DFT-r2SCAN run on NdHo₃S₆ in P2₁/m, #11 finished: density of states effective mass for electrons = 0.82 mₑ, Nc at room temperature = 1.9e+19 cm⁻³, spacing of the two lowest CBs = 0.61 eV, valence-band hole effective mass = 0.74 mₑ, effective hole mass for density of states calculations = 0.99 mₑ, effective DOS Nv (T = 300 K) = 2.5e+19 cm⁻³
r²SCAN+U run on K₂MoF₆ in P-3m1, #164 finished: density of states effective mass for electrons = 5.1 mₑ, Nc at room temperature = 2.9e+20 cm⁻³, CB1–CB2 separation within the CBM spin channel = 3.51 eV, energy separation to the opposite-spin conduction band minimum = 1.04 eV, valence-band hole effective mass = 9.9 mₑ, effective hole mass for density of states calculations = 9.2 mₑ
r²SCAN+rVV10 run on NOClF₄ in I4cm, #108 finished: density of states effective mass for electrons = 4.9 mₑ, Nc at room temperature = 2.8e+20 cm⁻³, spacing of the two lowest CBs = 0.00 eV, valence-band hole effective mass = 9.6 mₑ, effective hole mass for density of states calculations = 16 mₑ, effective DOS Nv (T = 300 K) = 1.6e+21 cm⁻³
r²SCAN+rVV10 run on C₂₂H₃₂N₂O₁₁ in P1, #1 finished: density of states effective mass for electrons = 4.7 mₑ, Nc at room temperature = 2.6e+20 cm⁻³, spacing of the two lowest CBs = 0.08 eV, valence-band hole effective mass = 20 mₑ, effective hole mass for density of states calculations = 12 mₑ, effective DOS Nv (T = 300 K) = 1e+21 cm⁻³
DFT-r2SCAN run on FrReF₈ in P4/nmm, #129 finished: density of states effective mass for electrons = 18 mₑ, Nc at room temperature = 2e+21 cm⁻³, spacing of the two lowest CBs = 0.00 eV, effective hole mass for density of states calculations = 46 mₑ, effective DOS Nv (T = 300 K) = 7.8e+21 cm⁻³, VB1–VB2 splitting = 0.00 eV
DFT-r2SCAN run on Ag₂MgGeS₄ in Pmn2₁, #31 finished: density of states effective mass for electrons = 0.25 mₑ, Nc at room temperature = 3.1e+18 cm⁻³, spacing of the two lowest CBs = 0.77 eV, valence-band hole effective mass = 1.1 mₑ, effective hole mass for density of states calculations = 1.8 mₑ, effective DOS Nv (T = 300 K) = 6e+19 cm⁻³
DFT-r2SCAN run on RaB₁₂H₁₂ in P31c, #159 finished: density of states effective mass for electrons = 0.58 mₑ, Nc at room temperature = 1.1e+19 cm⁻³, spacing of the two lowest CBs = 0.54 eV, valence-band hole effective mass = 15 mₑ, effective hole mass for density of states calculations = 20 mₑ, effective DOS Nv (T = 300 K) = 2.2e+21 cm⁻³
DFT-r2SCAN run on Y₂O₂Se in P-3m1, #164 finished: density of states effective mass for electrons = 1.0 mₑ, Nc at room temperature = 2.7e+19 cm⁻³, spacing of the two lowest CBs = 2.07 eV, valence-band hole effective mass = 0.79 mₑ, effective hole mass for density of states calculations = 2.1 mₑ, effective DOS Nv (T = 300 K) = 7.7e+19 cm⁻³
DFT-r2SCAN run on CuGa₅Se₈ in P-42m, #111 finished: density of states effective mass for electrons = 0.16 mₑ, Nc at room temperature = 1.5e+18 cm⁻³, spacing of the two lowest CBs = 0.60 eV, valence-band hole effective mass = 1.4 mₑ, effective hole mass for density of states calculations = 4.2 mₑ, effective DOS Nv (T = 300 K) = 2.2e+20 cm⁻³
DFT-r2SCAN run on InVO₂(SeO₃)₂ in Pm, #6 finished: density of states effective mass for electrons = 10 mₑ, Nc at room temperature = 8.2e+20 cm⁻³, spacing of the two lowest CBs = 1.02 eV, valence-band hole effective mass = 3.2 mₑ, effective hole mass for density of states calculations = 2.9 mₑ, effective DOS Nv (T = 300 K) = 1.2e+20 cm⁻³
DFT-r2SCAN run on barite-type CaSO₄ in Pnma, #62 finished: density of states effective mass for electrons = 0.75 mₑ, Nc at room temperature = 1.6e+19 cm⁻³, spacing of the two lowest CBs = 0.18 eV, valence-band hole effective mass = 5.2 mₑ, effective hole mass for density of states calculations = 12 mₑ, effective DOS Nv (T = 300 K) = 1e+21 cm⁻³
r²SCAN+rVV10 run on Mg2SnSe4 in Pnma finished: density of states effective mass for electrons = 0.85 mₑ, Nc at room temperature = 2e+19 cm⁻³, spacing of the two lowest CBs = 0.06 eV, valence-band hole effective mass = 1.6 mₑ, effective hole mass for density of states calculations = 3.6 mₑ, effective DOS Nv (T = 300 K) = 1.7e+20 cm⁻³
r²SCAN+rVV10 run on TlPdBr₃ in C2/c, #15 finished: density of states effective mass for electrons = 1.1 mₑ, Nc at room temperature = 3e+19 cm⁻³, spacing of the two lowest CBs = 0.57 eV, valence-band hole effective mass = 1.1 mₑ, effective hole mass for density of states calculations = 3.3 mₑ, effective DOS Nv (T = 300 K) = 1.5e+20 cm⁻³
r²SCAN+rVV10 run on C₁₀H₆CdN₁₀O₆ in C2/c, #15 finished: density of states effective mass for electrons = 18 mₑ, Nc at room temperature = 1.9e+21 cm⁻³, spacing of the two lowest CBs = 0.00 eV, valence-band hole effective mass = 5.2 mₑ, effective hole mass for density of states calculations = 8.8 mₑ, effective DOS Nv (T = 300 K) = 6.5e+20 cm⁻³
DFT-r2SCAN run on Sr(OH)Br in C2/m, #12 finished: density of states effective mass for electrons = 0.38 mₑ, Nc at room temperature = 5.8e+18 cm⁻³, spacing of the two lowest CBs = 1.91 eV, valence-band hole effective mass = 2.6 mₑ, effective hole mass for density of states calculations = 4.2 mₑ, effective DOS Nv (T = 300 K) = 2.2e+20 cm⁻³
DFT-r2SCAN run on Sm3SbO3 in C2/m finished: density of states effective mass for electrons = 3.5 mₑ, Nc at room temperature = 1.6e+20 cm⁻³, spacing of the two lowest CBs = 0.20 eV, valence-band hole effective mass = 0.33 mₑ, effective hole mass for density of states calculations = 1.5 mₑ, effective DOS Nv (T = 300 K) = 4.7e+19 cm⁻³
DFT-r2SCAN run on SrAgAsO₄ in Cmcm, #63 finished: density of states effective mass for electrons = 0.39 mₑ, Nc at room temperature = 6.1e+18 cm⁻³, spacing of the two lowest CBs = 2.51 eV, valence-band hole effective mass = 1.7 mₑ, effective hole mass for density of states calculations = 3.8 mₑ, effective DOS Nv (T = 300 K) = 1.9e+20 cm⁻³
r²SCAN+rVV10 run on C₁₆H₁₆Au₂Cl₄CuN₁₀ in C2/m, #12 finished: density of states effective mass for electrons = 14 mₑ, Nc at room temperature = 1.3e+21 cm⁻³, CB1–CB2 separation within the CBM spin channel = 0.48 eV, valence-band hole effective mass = 18 mₑ, effective hole mass for density of states calculations = 11 mₑ, effective DOS Nv (T = 300 K) = 9.7e+20 cm⁻³
r²SCAN+rVV10 run on CaSn₂Te₃ in P-3m1, #164 finished: density of states effective mass for electrons = 0.30 mₑ, Nc at room temperature = 4.1e+18 cm⁻³, spacing of the two lowest CBs = 0.14 eV, valence-band hole effective mass = 0.14 mₑ, effective hole mass for density of states calculations = 0.15 mₑ, effective DOS Nv (T = 300 K) = 1.5e+18 cm⁻³
r²SCAN+rVV10 run on NbOF₃ in P-42₁m, #113 finished: density of states effective mass for electrons = 3.2 mₑ, Nc at room temperature = 1.4e+20 cm⁻³, spacing of the two lowest CBs = 0.00 eV, valence-band hole effective mass = 3.3 mₑ, effective hole mass for density of states calculations = 18 mₑ, effective DOS Nv (T = 300 K) = 1.9e+21 cm⁻³
DFT-r2SCAN run on AgCd₃Hf₃F₂₀ in P6₃/m, #176 finished: density of states effective mass for electrons = 4.5 mₑ, Nc at room temperature = 2.4e+20 cm⁻³, CB1–CB2 separation within the CBM spin channel = 4.50 eV, valence-band hole effective mass = 0.62 mₑ, effective hole mass for density of states calculations = 4.1 mₑ, effective DOS Nv (T = 300 K) = 2.1e+20 cm⁻³
DFT-r2SCAN run on Sr₃ZrTi₂O₉ in C2/m, #12 finished: density of states effective mass for electrons = 1.5 mₑ, Nc at room temperature = 4.7e+19 cm⁻³, spacing of the two lowest CBs = 0.26 eV, valence-band hole effective mass = 2.2 mₑ, effective hole mass for density of states calculations = 7.1 mₑ, effective DOS Nv (T = 300 K) = 4.7e+20 cm⁻³
DFT-r2SCAN run on Cs3Rb3Zn2O5 in Cm finished: density of states effective mass for electrons = 0.41 mₑ, Nc at room temperature = 6.6e+18 cm⁻³, spacing of the two lowest CBs = 1.35 eV, valence-band hole effective mass = 15 mₑ, effective hole mass for density of states calculations = 17 mₑ, effective DOS Nv (T = 300 K) = 1.8e+21 cm⁻³
r²SCAN+rVV10 run on K₃Ce₃PaS₈ in R-3m, #166 finished: density of states effective mass for electrons = 3.0 mₑ, Nc at room temperature = 1.3e+20 cm⁻³, CB1–CB2 separation within the CBM spin channel = 0.01 eV, energy separation to the opposite-spin conduction band minimum = 0.22 eV, valence-band hole effective mass = 40 mₑ, effective hole mass for density of states calculations = 7.9 mₑ